Relaxed structures from a DFT study of Se on S's site beside a vacancy of S across the layer in free-standing monolayer 2H-WS2

They can include metastable forms and reference structures, such as a clean host or a free molecule. Learned potentials proposed many of the starting structures, and made any amorphous part.

A slab (S70SeW36, charge +2, net moment 2 μB), relaxed in r2SCAN+rVV10:
107
Lattice="19.0199 0 0 -9.5099 16.4717 0 0 0 19" pbc="T T F"
S 7.918 4.571 7.744
S 11.106 4.566 7.745
S 6.332 7.314 7.744
S 9.508 7.32 7.737
S 12.692 7.318 7.745
S 7.925 10.079 7.744
S 11.098 10.075 7.745
S 3.061 1.831 7.847
S 6.311 1.822 7.769
S 9.508 1.825 7.754
S 12.714 1.828 7.773
S 1.53 4.478 7.847
S 4.725 4.559 7.77
S 14.29 4.559 7.774
S -3.149 7.292 7.772
S -0.003 7.27 7.8
S 3.151 7.299 7.77
S -4.754 10.067 7.754
S -1.58 10.056 7.768
S 1.583 10.051 7.767
S 4.749 10.068 7.755
S -6.35 12.842 7.771
S -3.177 12.817 7.768
S -0.002 12.811 7.766
S 3.18 12.823 7.768
S 6.353 12.839 7.772
S 9.507 12.842 7.773
S -4.799 15.579 7.798
S -1.596 15.562 7.768
S 1.6 15.557 7.767
S 4.797 15.582 7.802
S 15.964 1.829 7.852
S -1.53 4.481 7.852
S -7.979 15.649 7.851
S 7.981 15.655 7.85
W 6.327 -0.001 9.338
W 9.514 -0.001 9.322
W 12.688 0.005 9.339
W 4.742 2.743 9.346
W 7.917 2.748 9.313
W 11.1 2.741 9.314
W 3.16 5.479 9.347
W 6.331 5.483 9.31
W 9.513 5.488 9.299
W 12.684 5.489 9.312
W 15.858 5.472 9.35
W -4.748 8.231 9.314
W -1.584 8.227 9.339
W 1.58 8.222 9.338
W 4.755 8.229 9.313
W 7.922 8.239 9.299
W 11.096 8.234 9.299
W -6.343 10.988 9.314
W -3.172 10.977 9.322
W 0.004 10.977 9.327
W 3.169 10.984 9.322
W 6.342 10.984 9.314
W 9.512 10.988 9.311
W -7.933 13.739 9.348
W -4.76 13.734 9.338
W -1.589 13.73 9.327
W 1.587 13.725 9.328
W 4.765 13.734 9.339
W 7.932 13.743 9.35
W 3.141 0.018 9.4
W 15.882 0.016 9.403
W 14.286 2.745 9.351
W 0.004 5.455 9.401
W 0.001 0.07 9.473
W -1.528 2.712 9.478
W 1.519 2.706 9.466
S 6.346 1.835 10.892
S 9.507 1.835 10.875
S 12.676 1.839 10.894
S 4.762 4.58 10.893
S 7.929 4.582 10.867
S 11.093 4.577 10.868
S 14.25 4.582 10.896
S -3.176 7.319 10.893
S -0.003 7.328 10.918
S 3.18 7.323 10.892
S 6.347 7.318 10.867
S 9.507 7.32 10.858
S 12.676 7.324 10.868
S -4.762 10.062 10.876
S -1.587 10.069 10.889
S 1.59 10.064 10.889
S 4.757 10.062 10.874
S 7.928 10.062 10.868
S 11.095 10.059 10.868
S -6.342 12.806 10.893
S -3.169 12.805 10.889
S -0.003 12.81 10.888
S 3.172 12.81 10.89
S 6.346 12.801 10.893
S 9.508 12.798 10.895
S -4.75 15.551 10.918
S -1.581 15.561 10.888
S 1.584 15.556 10.89
S 4.746 15.552 10.917
S 15.838 1.85 10.972
S 3.181 1.854 10.963
S -1.608 4.578 10.97
S 1.611 4.571 10.963
S -7.936 15.534 10.967
S 7.939 15.536 10.969
Se 0 1.829 11.263

A slab (S70SeW36, charge +1, net moment 1 μB), relaxed in r2SCAN+rVV10:
107
Lattice="19.0199 0 0 -9.5099 16.4717 0 0 0 19" pbc="T T F"
S 7.916 4.567 7.746
S 11.105 4.567 7.746
S 6.33 7.316 7.746
S 9.51 7.32 7.737
S 12.691 7.316 7.746
S 7.924 10.077 7.747
S 11.097 10.077 7.747
S 6.308 1.825 7.774
S 9.511 1.825 7.756
S 12.713 1.825 7.774
S 4.728 4.559 7.775
S 14.293 4.559 7.775
S -3.149 7.294 7.774
S 0.001 7.27 7.803
S 3.15 7.294 7.774
S -4.75 10.068 7.756
S -1.581 10.053 7.77
S 1.582 10.053 7.77
S 4.751 10.068 7.756
S -6.352 12.841 7.774
S -3.178 12.82 7.77
S 0 12.811 7.767
S 3.18 12.82 7.77
S 6.353 12.841 7.774
S 9.511 12.842 7.775
S -4.798 15.581 7.803
S -1.597 15.559 7.77
S 1.598 15.559 7.77
S 4.799 15.581 7.803
S 3.06 1.829 7.853
S 15.961 1.829 7.852
S -1.529 4.479 7.852
S 1.53 4.479 7.853
S -7.979 15.652 7.853
S 7.981 15.651 7.853
W 6.33 0.002 9.34
W 9.511 0 9.323
W 12.691 0.002 9.34
W 7.919 2.743 9.314
W 11.102 2.743 9.314
W 6.335 5.487 9.312
W 9.511 5.489 9.299
W 12.686 5.487 9.312
W -4.751 8.231 9.314
W -1.582 8.224 9.34
W 1.583 8.224 9.34
W 4.752 8.231 9.314
W 7.924 8.236 9.299
W 11.097 8.236 9.299
W -6.342 10.986 9.314
W -3.17 10.98 9.323
W 0.001 10.978 9.328
W 3.171 10.98 9.323
W 6.343 10.986 9.314
W 9.511 10.987 9.312
W -4.762 13.734 9.34
W -1.587 13.727 9.328
W 1.588 13.727 9.328
W 4.764 13.734 9.34
W 3.14 0.017 9.404
W 15.881 0.017 9.403
W 4.737 2.745 9.35
W 14.285 2.745 9.35
W -3.16 5.473 9.35
W 0.001 5.455 9.403
W 3.161 5.473 9.35
W -7.934 13.742 9.351
W 7.935 13.742 9.351
W 0.001 0.069 9.474
W -1.525 2.71 9.475
W 1.526 2.71 9.475
S 6.345 1.837 10.892
S 9.511 1.836 10.874
S 12.676 1.837 10.892
S 4.768 4.582 10.895
S 7.93 4.579 10.866
S 11.092 4.579 10.866
S 14.253 4.582 10.895
S -3.178 7.32 10.892
S 0.001 7.328 10.918
S 3.179 7.32 10.892
S 6.346 7.321 10.867
S 9.51 7.32 10.857
S 12.675 7.321 10.866
S -4.759 10.062 10.874
S -1.587 10.066 10.889
S 1.588 10.066 10.889
S 4.76 10.062 10.875
S 7.927 10.06 10.867
S 11.094 10.06 10.867
S -6.343 12.802 10.892
S -3.17 12.807 10.889
S 0.001 12.811 10.888
S 3.171 12.807 10.889
S 6.344 12.803 10.892
S 9.511 12.796 10.895
S -4.747 15.552 10.918
S -1.581 15.558 10.889
S 1.583 15.558 10.889
S 4.748 15.552 10.918
S 3.183 1.852 10.969
S 15.838 1.852 10.969
S -1.609 4.574 10.969
S 1.61 4.574 10.969
S -7.938 15.535 10.969
S 7.939 15.534 10.969
Se 0 1.829 11.263

A slab (S70SeW36), relaxed in r2SCAN+rVV10:
107
Lattice="19.0199 0 0 -9.5099 16.4717 0 0 0 19" pbc="T T F"
S 7.917 4.569 7.747
S 11.104 4.569 7.747
S 6.33 7.316 7.747
S 9.51 7.321 7.738
S 12.69 7.316 7.747
S 7.924 10.076 7.747
S 11.097 10.076 7.747
S 3.061 1.83 7.849
S 6.308 1.827 7.772
S 9.51 1.826 7.756
S 12.713 1.827 7.773
S 15.96 1.829 7.849
S -1.53 4.48 7.849
S 4.73 4.56 7.773
S 14.291 4.56 7.772
S -3.151 7.294 7.772
S 0 7.27 7.802
S 3.151 7.294 7.772
S -4.752 10.067 7.755
S -1.582 10.052 7.769
S 1.582 10.053 7.769
S 4.752 10.067 7.756
S -6.353 12.841 7.772
S -3.179 12.82 7.769
S 0 12.811 7.767
S 3.18 12.82 7.769
S 6.353 12.84 7.772
S 9.51 12.84 7.772
S -4.798 15.581 7.802
S -1.597 15.56 7.769
S 1.598 15.56 7.769
S 4.799 15.581 7.803
S 7.98 15.65 7.85
S -7.979 15.651 7.849
S 1.531 4.48 7.85
W 6.33 0.004 9.34
W 9.51 0.001 9.323
W 12.69 0.004 9.34
W 7.919 2.744 9.316
W 11.102 2.744 9.316
W 6.335 5.488 9.315
W 9.51 5.489 9.303
W 12.685 5.487 9.315
W -4.751 8.231 9.316
W -1.583 8.224 9.34
W 1.584 8.224 9.34
W 4.751 8.23 9.316
W 7.924 8.236 9.303
W 11.096 8.236 9.303
W -6.342 10.987 9.316
W -3.171 10.98 9.323
W 0 10.977 9.328
W 3.171 10.98 9.324
W 6.342 10.987 9.316
W 9.51 10.986 9.314
W -4.763 13.733 9.34
W -1.588 13.727 9.328
W 1.588 13.727 9.329
W 4.764 13.733 9.34
W 3.141 0.017 9.403
W 15.879 0.017 9.403
W 4.736 2.746 9.351
W 14.285 2.746 9.351
W 0 5.456 9.403
W 3.162 5.473 9.351
W 15.858 5.473 9.351
W -7.936 13.742 9.351
W 7.936 13.741 9.351
W 0.001 0.07 9.473
W -1.523 2.709 9.474
W 1.524 2.708 9.474
S 6.345 1.837 10.895
S 9.51 1.835 10.878
S 12.676 1.837 10.895
S 4.767 4.582 10.898
S 7.929 4.579 10.871
S 11.092 4.579 10.871
S 14.254 4.582 10.898
S -3.178 7.32 10.895
S 0 7.329 10.92
S 3.179 7.32 10.896
S 6.345 7.322 10.871
S 9.51 7.321 10.863
S 12.676 7.321 10.871
S -4.76 10.063 10.878
S -1.588 10.067 10.89
S 1.588 10.067 10.891
S 4.76 10.063 10.878
S 7.927 10.061 10.871
S 11.094 10.061 10.871
S -6.344 12.804 10.895
S -3.17 12.807 10.891
S 0 12.811 10.889
S 3.171 12.807 10.891
S 6.344 12.803 10.896
S 9.51 12.797 10.897
S -4.747 15.552 10.92
S -1.582 15.558 10.891
S 1.583 15.558 10.891
S 4.747 15.551 10.92
S 3.182 1.851 10.968
S 15.839 1.851 10.968
S -1.61 4.574 10.968
S 1.609 4.574 10.967
S -7.938 15.535 10.968
S 7.938 15.535 10.967
Se 0 1.828 11.262

A slab (S70SeW36), relaxed in HSE06:
107
Lattice="18.9535 0 0 -9.4768 16.4142 0 0 0 19" pbc="T T F"
S 9.476 7.295 7.747
S 6.286 1.82 7.781
S 9.477 1.82 7.765
S 12.667 1.82 7.781
S 4.713 4.545 7.78
S 14.24 4.545 7.78
S 7.889 4.553 7.756
S 11.065 4.553 7.756
S 0 7.245 7.811
S -3.14 7.269 7.781
S 3.14 7.269 7.781
S 6.308 7.291 7.756
S 12.645 7.291 7.756
S -4.735 10.032 7.765
S -1.577 10.018 7.778
S 1.576 10.018 7.778
S 4.735 10.032 7.765
S 7.896 10.041 7.756
S 11.057 10.041 7.755
S -6.331 12.795 7.781
S -3.169 12.775 7.778
S 0 12.767 7.776
S 3.169 12.775 7.778
S 6.331 12.795 7.781
S 9.477 12.795 7.78
S -4.782 15.527 7.811
S -1.592 15.506 7.778
S 1.592 15.506 7.778
S 4.782 15.527 7.811
S 3.052 1.823 7.856
S 15.901 1.823 7.856
S -1.526 4.468 7.856
S 1.526 4.468 7.856
S -7.951 15.594 7.856
S 7.95 15.594 7.856
W 6.307 0.004 9.344
W 9.477 0.001 9.328
W 12.646 0.004 9.345
W 7.891 2.735 9.32
W 11.062 2.735 9.32
W 6.313 5.469 9.318
W 9.477 5.47 9.307
W 12.64 5.469 9.318
W -4.735 8.202 9.32
W -1.578 8.196 9.344
W 1.578 8.196 9.344
W 4.734 8.202 9.32
W 7.896 8.208 9.307
W 11.057 8.207 9.306
W -6.32 10.948 9.32
W -3.16 10.942 9.328
W 0 10.939 9.333
W 3.16 10.942 9.328
W 6.32 10.948 9.32
W 9.477 10.948 9.318
W -4.747 13.685 9.344
W -1.582 13.68 9.333
W 1.582 13.68 9.333
W 4.747 13.685 9.345
W 3.129 0.017 9.406
W 15.823 0.017 9.406
W 4.72 2.737 9.354
W 14.234 2.737 9.354
W 0 5.438 9.406
W 3.151 5.454 9.354
W 15.802 5.454 9.354
W 7.908 13.694 9.354
W 11.045 13.694 9.354
W 0 0.067 9.475
W -1.521 2.702 9.475
W 1.521 2.702 9.476
S 6.322 1.831 10.895
S 9.477 1.83 10.877
S 12.631 1.831 10.895
S 4.75 4.566 10.896
S 7.901 4.563 10.87
S 11.053 4.563 10.87
S 14.203 4.566 10.897
S -3.168 7.295 10.895
S 0 7.304 10.919
S 3.168 7.295 10.895
S 6.323 7.296 10.87
S 9.477 7.295 10.862
S 12.631 7.296 10.87
S -4.744 10.028 10.877
S -1.583 10.032 10.89
S 1.582 10.032 10.891
S 4.743 10.028 10.878
S 7.899 10.026 10.87
S 11.055 10.026 10.87
S -6.322 12.759 10.894
S -3.16 12.763 10.89
S 0 12.767 10.888
S 3.159 12.763 10.891
S 6.322 12.759 10.895
S 9.477 12.753 10.896
S -4.731 15.498 10.919
S -1.577 15.504 10.89
S 1.577 15.504 10.89
S 4.73 15.498 10.92
S 3.171 1.847 10.966
S 15.783 1.847 10.966
S -1.606 4.558 10.966
S 1.605 4.558 10.966
S -7.912 15.48 10.966
S 7.912 15.48 10.966
Se 0 1.823 11.253

A slab (S70SeW36, charge -1, net moment 1 μB), relaxed in r2SCAN+rVV10:
107
Lattice="19.0199 0 0 -9.5099 16.4717 0 0 0 19" pbc="T T F"
S 6.331 7.315 7.747
S 9.51 7.322 7.739
S 12.688 7.315 7.748
S 4.752 10.067 7.75
S 7.924 10.081 7.742
S 11.096 10.081 7.742
S 3.087 1.82 7.841
S 6.315 1.825 7.777
S 9.51 1.825 7.759
S 12.705 1.826 7.778
S 15.932 1.824 7.845
S 4.731 4.556 7.781
S 7.918 4.568 7.751
S 11.102 4.569 7.752
S 14.287 4.557 7.784
S -3.153 7.287 7.771
S -0.001 7.259 7.797
S 3.152 7.287 7.769
S -1.582 10.048 7.761
S 1.582 10.049 7.761
S -4.753 10.067 7.751
S -6.351 12.847 7.765
S -3.177 12.818 7.764
S 0 12.809 7.761
S 3.177 12.819 7.764
S 6.351 12.848 7.765
S 9.51 12.854 7.763
S -4.786 15.579 7.801
S -1.594 15.558 7.769
S 1.595 15.559 7.769
S 4.788 15.581 7.802
S -7.969 15.672 7.838
S 7.973 15.673 7.84
S -1.547 4.455 7.863
S 1.544 4.453 7.862
W 6.338 -0.001 9.343
W 12.683 0 9.344
W 7.923 2.743 9.32
W 11.096 2.743 9.321
W 6.338 5.488 9.317
W 9.509 5.491 9.305
W 12.681 5.488 9.319
W -4.751 8.232 9.313
W -1.583 8.221 9.333
W 1.582 8.221 9.332
W 4.75 8.232 9.312
W 7.924 8.241 9.299
W 11.095 8.241 9.3
W -6.342 10.993 9.309
W -3.169 10.978 9.317
W 0 10.974 9.32
W 3.169 10.978 9.316
W 6.342 10.993 9.308
W 9.51 10.996 9.306
W -4.758 13.732 9.336
W -1.585 13.724 9.325
W 1.586 13.724 9.325
W 4.759 13.733 9.336
W -7.934 13.754 9.341
W 7.935 13.754 9.341
W 0 16.469 9.325
W 3.162 0.017 9.404
W 15.859 0.019 9.405
W 0.005 0.115 9.446
W 4.748 2.74 9.36
W 14.27 2.74 9.363
W -0.001 5.448 9.397
W 3.164 5.472 9.357
W 15.855 5.473 9.36
W 1.584 2.675 9.496
W 17.432 2.684 9.502
S 6.356 1.832 10.901
S 9.509 1.832 10.882
S 12.662 1.832 10.903
S 4.77 4.584 10.902
S 7.93 4.581 10.874
S 11.088 4.581 10.875
S 14.249 4.585 10.905
S -3.178 7.325 10.894
S 0 7.322 10.91
S 3.178 7.323 10.892
S 6.345 7.327 10.868
S 9.509 7.328 10.86
S 12.674 7.328 10.869
S -4.761 10.067 10.871
S -1.587 10.063 10.883
S 1.587 10.063 10.882
S 4.761 10.066 10.87
S 7.927 10.071 10.863
S 11.092 10.071 10.863
S -6.347 12.811 10.887
S -3.168 12.802 10.886
S 0 12.804 10.884
S 3.169 12.802 10.885
S 6.347 12.811 10.887
S 9.51 12.811 10.884
S -4.737 15.543 10.923
S 4.739 15.543 10.923
S -1.578 15.55 10.892
S 1.579 15.55 10.892
S 3.218 1.836 10.99
S 15.799 1.835 10.993
S -1.607 4.59 10.973
S 1.606 4.585 10.969
S -7.943 15.55 10.952
S 7.944 15.551 10.951
Se -0.001 1.847 11.261

A slab (S70SeW36, charge -1, net moment 1 μB), relaxed in HSE06:
107
Lattice="18.9535 0 0 -9.4768 16.4142 0 0 0 19" pbc="T T F"
S 9.477 7.296 7.744
S 7.896 10.045 7.746
S 11.058 10.045 7.747
S 3.078 1.812 7.849
S 6.293 1.818 7.785
S 9.477 1.818 7.766
S 12.661 1.82 7.786
S 4.714 4.54 7.788
S 14.238 4.541 7.792
S 7.89 4.552 7.757
S 11.064 4.552 7.758
S -0.001 7.234 7.807
S -3.143 7.262 7.78
S 3.141 7.261 7.777
S 6.309 7.288 7.753
S 12.645 7.289 7.755
S -4.735 10.032 7.758
S -1.576 10.013 7.77
S 1.576 10.013 7.768
S 4.736 10.032 7.756
S -6.328 12.802 7.773
S -3.165 12.773 7.772
S 0 12.764 7.769
S 3.166 12.774 7.77
S 6.33 12.803 7.771
S 9.477 12.808 7.769
S -4.77 15.525 7.811
S -1.589 15.504 7.777
S 1.59 15.504 7.776
S 4.773 15.528 7.81
S -7.938 15.616 7.846
S 7.946 15.618 7.848
S 15.875 1.819 7.854
S -1.544 4.444 7.873
S 1.54 4.438 7.872
W 6.316 -0.001 9.347
W 12.638 0 9.346
W 7.895 2.733 9.323
W 11.057 2.733 9.324
W 6.316 5.469 9.319
W 9.476 5.472 9.306
W 12.636 5.47 9.322
W -4.735 8.204 9.316
W -1.577 8.193 9.338
W 1.578 8.193 9.336
W 4.734 8.203 9.314
W 7.896 8.212 9.3
W 11.056 8.212 9.301
W -3.158 10.94 9.32
W 0 10.935 9.323
W 3.159 10.94 9.318
W -6.32 10.954 9.311
W 6.32 10.954 9.309
W 9.477 10.957 9.306
W -7.906 13.705 9.343
W -4.741 13.683 9.34
W -1.579 13.675 9.328
W 1.581 13.676 9.327
W 4.743 13.684 9.337
W 7.908 13.705 9.342
W 0.001 16.411 9.328
W 3.152 0.015 9.41
W 15.805 0.018 9.408
W 4.732 2.73 9.363
W 14.219 2.731 9.367
W -0.001 5.431 9.403
W 3.154 5.453 9.361
W 15.798 5.456 9.365
W 0.009 0.109 9.452
W 1.582 2.665 9.501
W 17.365 2.681 9.51
S 6.335 1.826 10.9
S 9.476 1.825 10.88
S 12.617 1.825 10.901
S 4.754 4.569 10.9
S 7.902 4.565 10.871
S 11.049 4.565 10.872
S 14.197 4.57 10.904
S -3.169 7.302 10.894
S 0.001 7.298 10.91
S 3.168 7.299 10.891
S 6.324 7.302 10.865
S 9.476 7.302 10.857
S 12.628 7.303 10.867
S -4.745 10.032 10.869
S -1.581 10.029 10.882
S 1.583 10.028 10.88
S 4.745 10.031 10.867
S 7.9 10.035 10.859
S 11.053 10.035 10.86
S -6.325 12.765 10.885
S -3.157 12.757 10.885
S 0.001 12.759 10.882
S 3.159 12.757 10.883
S 6.326 12.765 10.883
S 9.476 12.764 10.881
S -4.719 15.487 10.923
S -1.572 15.496 10.891
S 1.574 15.496 10.89
S 4.722 15.488 10.92
S 7.918 15.495 10.949
S 3.21 1.829 10.991
S 15.74 1.826 10.994
S -1.602 4.58 10.976
S 1.601 4.571 10.969
S -7.915 15.492 10.952
Se -0.002 1.84 11.256

A slab (S70SeW36, charge -2), relaxed in r2SCAN+rVV10:
107
Lattice="19.0199 0 0 -9.5099 16.4717 0 0 0 19" pbc="T T F"
S 9.507 1.823 7.749
S 7.919 4.57 7.745
S 11.107 4.564 7.734
S 6.333 7.317 7.744
S 9.513 7.323 7.725
S 12.696 7.313 7.728
S -4.75 10.068 7.734
S 4.748 10.065 7.747
S 7.922 10.084 7.731
S 11.097 10.086 7.726
S 6.31 1.829 7.776
S 12.702 1.814 7.761
S 15.923 1.779 7.806
S 14.304 4.548 7.76
S 4.737 4.562 7.795
S -3.138 7.279 7.752
S 0.01 7.251 7.798
S 3.154 7.289 7.774
S -1.58 10.046 7.75
S 1.58 10.043 7.759
S -3.181 12.822 7.751
S -0.006 12.806 7.754
S 3.167 12.811 7.76
S 6.339 12.843 7.757
S -6.356 12.861 7.75
S 9.508 12.866 7.754
S -4.801 15.596 7.798
S -1.604 15.56 7.761
S 1.584 15.552 7.762
S 4.763 15.563 7.79
S 7.92 15.662 7.805
S 3.075 1.859 7.864
S -1.514 4.418 7.862
S 1.566 4.456 7.874
S -8.01 15.706 7.854
W 6.333 0 9.34
W 7.926 2.743 9.314
W 11.1 2.739 9.305
W 14.275 2.729 9.338
W -3.15 5.46 9.338
W 6.348 5.494 9.319
W 9.518 5.491 9.291
W 12.693 5.482 9.295
W -4.741 8.227 9.292
W -1.578 8.218 9.323
W 1.583 8.223 9.337
W 4.754 8.235 9.312
W 7.93 8.245 9.289
W 11.102 8.242 9.28
W -6.34 10.999 9.291
W -3.171 10.978 9.302
W -0.004 10.972 9.314
W 3.164 10.975 9.314
W 6.338 10.992 9.301
W 9.51 11.002 9.291
W -4.763 13.739 9.324
W -1.591 13.724 9.316
W 1.577 13.719 9.32
W 4.745 13.726 9.333
W -7.938 13.766 9.332
W 7.92 13.752 9.331
W -0.006 16.467 9.317
W 3.163 16.463 9.335
W 3.165 0.047 9.408
W 18.901 0.137 9.432
W 4.759 2.748 9.375
W 0.031 5.448 9.404
W 3.176 5.486 9.375
W 6.312 16.463 9.399
W 17.453 2.575 9.453
W 1.608 2.731 9.554
S 9.521 7.329 10.844
S 12.683 7.323 10.845
S 11.096 10.073 10.843
S 6.368 1.833 10.903
S 9.515 1.832 10.871
S 12.668 1.832 10.886
S -1.598 4.54 10.936
S 4.79 4.595 10.916
S 7.945 4.583 10.867
S 11.102 4.58 10.855
S 14.263 4.576 10.876
S -3.172 7.31 10.875
S -0.003 7.322 10.913
S 3.186 7.338 10.901
S 6.357 7.335 10.865
S -4.762 10.063 10.852
S -1.593 10.06 10.872
S 1.581 10.065 10.882
S 4.762 10.069 10.867
S 7.933 10.075 10.851
S -6.352 12.818 10.873
S -3.176 12.802 10.873
S -0.01 12.802 10.877
S 3.157 12.797 10.883
S 6.341 12.807 10.881
S 9.511 12.818 10.869
S -4.747 15.546 10.919
S -1.584 15.549 10.885
S 1.568 15.548 10.885
S 4.713 15.531 10.929
S -7.964 15.571 10.928
S 3.244 1.837 11.008
S 15.802 1.83 10.971
S 1.625 4.62 10.999
S 7.915 15.532 10.954
Se 0.011 1.844 11.275

A slab (S70SeW36, charge -2, net moment 2 μB), relaxed in r2SCAN+rVV10:
107
Lattice="19.0199 0 0 -9.5099 16.4717 0 0 0 19" pbc="T T F"
S 9.51 7.32 7.741
S 6.306 1.824 7.776
S 9.51 1.825 7.756
S 12.714 1.824 7.776
S 4.722 4.556 7.787
S 7.914 4.568 7.751
S 11.106 4.568 7.751
S 14.298 4.556 7.787
S -3.148 7.293 7.776
S 0 7.271 7.808
S 3.149 7.293 7.776
S 6.329 7.314 7.751
S 12.692 7.314 7.751
S -4.751 10.067 7.756
S -1.581 10.054 7.766
S 1.582 10.054 7.766
S 4.751 10.067 7.756
S 7.925 10.078 7.751
S 11.096 10.079 7.751
S -6.352 12.843 7.776
S -3.178 12.819 7.766
S 0 12.81 7.762
S 3.178 12.819 7.766
S 6.353 12.843 7.776
S 9.51 12.849 7.787
S -4.796 15.58 7.808
S -1.596 15.558 7.766
S 1.597 15.558 7.766
S 4.797 15.58 7.808
S 3.062 1.831 7.854
S 15.959 1.832 7.854
S -1.533 4.479 7.855
S 1.533 4.479 7.855
S -7.981 15.649 7.855
S 7.982 15.649 7.855
W 7.92 2.741 9.317
W 11.1 2.741 9.317
W 6.334 5.486 9.319
W 9.51 5.487 9.304
W 12.687 5.486 9.319
W -4.749 8.233 9.317
W -1.581 8.232 9.341
W 1.582 8.232 9.341
W 4.75 8.233 9.317
W 7.923 8.236 9.304
W 11.097 8.236 9.304
W -6.339 10.987 9.317
W -3.168 10.981 9.321
W 0 10.979 9.324
W 3.168 10.981 9.321
W 6.339 10.986 9.317
W 9.51 10.988 9.319
W -4.755 13.73 9.341
W -1.586 13.726 9.325
W 1.586 13.726 9.325
W 4.756 13.73 9.341
W -3.174 16.469 9.341
W 0 16.469 9.321
W 3.174 16.469 9.341
W 3.149 0.012 9.411
W 15.871 0.012 9.411
W 4.738 2.738 9.363
W 14.282 2.738 9.362
W -3.155 5.478 9.362
W 0 5.465 9.41
W 3.156 5.478 9.363
W -7.928 13.744 9.363
W 7.928 13.744 9.363
W 0.001 0.029 9.5
W -1.56 2.729 9.5
W 1.56 2.729 9.5
S 6.351 1.831 10.898
S 9.51 1.831 10.876
S 12.67 1.831 10.898
S 4.766 4.581 10.902
S 7.929 4.576 10.871
S 11.092 4.576 10.871
S 14.254 4.581 10.902
S -3.177 7.328 10.898
S 0 7.338 10.922
S 3.177 7.328 10.898
S 6.343 7.322 10.871
S 9.51 7.32 10.862
S 12.677 7.322 10.871
S -4.757 10.064 10.876
S -1.586 10.072 10.889
S 1.587 10.072 10.889
S 4.757 10.064 10.876
S 7.925 10.061 10.871
S 11.096 10.061 10.871
S -6.336 12.801 10.898
S -3.164 12.805 10.889
S 0 12.81 10.884
S 3.165 12.805 10.889
S 6.337 12.8 10.898
S 9.51 12.798 10.902
S -4.739 15.547 10.922
S 4.739 15.547 10.922
S -1.578 15.554 10.889
S 1.578 15.554 10.889
S 3.207 1.832 10.986
S 15.813 1.832 10.986
S -1.605 4.604 10.986
S 1.606 4.604 10.985
S -7.909 15.523 10.986
S 7.91 15.523 10.986
Se 0 1.83 11.259

A slab (S70SeW36), relaxed in rev-vdW-DF2:
107
Lattice="19.0394 0 0 -9.5197 16.4886 0 0 0 19" pbc="T T F"
S 9.52 1.829 7.741
S 7.924 4.574 7.733
S 11.115 4.574 7.733
S 6.337 7.324 7.733
S 9.52 7.329 7.724
S 12.702 7.324 7.733
S -4.757 10.078 7.741
S 4.757 10.078 7.741
S 7.932 10.087 7.733
S 11.107 10.087 7.732
S 3.065 1.833 7.833
S 6.315 1.829 7.757
S 12.725 1.829 7.757
S 15.974 1.832 7.833
S -1.533 4.486 7.833
S 1.533 4.486 7.834
S 4.735 4.566 7.758
S 14.305 4.566 7.757
S -3.155 7.303 7.757
S 0 7.278 7.787
S 3.155 7.303 7.757
S -1.584 10.063 7.754
S 1.583 10.063 7.754
S -3.183 12.834 7.754
S 0 12.825 7.752
S 3.183 12.833 7.755
S -6.36 12.854 7.757
S 6.359 12.853 7.757
S 9.52 12.854 7.757
S -4.804 15.598 7.787
S -1.599 15.577 7.755
S 1.599 15.576 7.754
S 4.803 15.598 7.787
S -7.988 15.666 7.832
S 7.987 15.665 7.834
W 6.336 0.005 9.338
W 9.52 0.001 9.321
W 12.703 0.004 9.338
W 4.742 2.749 9.348
W 7.927 2.747 9.314
W 11.112 2.747 9.314
W 14.298 2.749 9.348
W -3.165 5.48 9.348
W 3.165 5.48 9.348
W 6.342 5.494 9.313
W 9.52 5.495 9.301
W 12.697 5.493 9.313
W -4.756 8.24 9.314
W -1.585 8.233 9.338
W 1.585 8.233 9.338
W 4.756 8.24 9.314
W 7.932 8.245 9.301
W 11.107 8.245 9.301
W -6.349 10.998 9.314
W -3.175 10.992 9.321
W 0 10.989 9.326
W 3.174 10.992 9.321
W 6.348 10.998 9.314
W 9.52 10.998 9.312
W -4.769 13.748 9.337
W -1.59 13.742 9.326
W 1.589 13.742 9.326
W 4.768 13.747 9.338
W -7.943 13.756 9.348
W 7.943 13.756 9.348
W 3.144 0.017 9.4
W 15.895 0.017 9.4
W 0 5.462 9.4
W 0 0.071 9.469
W -1.525 2.712 9.469
W 1.525 2.712 9.469
S 6.351 1.84 10.906
S 9.52 1.838 10.888
S 12.688 1.84 10.906
S 4.771 4.587 10.908
S 7.937 4.584 10.881
S 11.103 4.584 10.882
S 14.268 4.587 10.908
S -3.182 7.329 10.905
S 0 7.337 10.93
S 3.182 7.329 10.906
S 6.351 7.33 10.882
S 9.52 7.329 10.874
S 12.688 7.33 10.881
S -4.765 10.074 10.888
S -1.59 10.078 10.901
S 1.589 10.077 10.901
S 4.764 10.073 10.889
S 7.934 10.072 10.882
S 11.105 10.072 10.881
S -6.351 12.817 10.905
S -3.174 12.821 10.901
S 0 12.825 10.899
S 3.174 12.821 10.901
S 6.35 12.817 10.906
S 9.52 12.811 10.907
S -4.752 15.568 10.93
S -1.584 15.575 10.901
S 1.584 15.575 10.901
S 4.752 15.568 10.93
S 3.185 1.854 10.977
S 15.854 1.855 10.977
S -1.613 4.579 10.977
S 1.612 4.579 10.976
S -7.947 15.551 10.976
S 7.947 15.55 10.976
Se 0 1.831 11.276
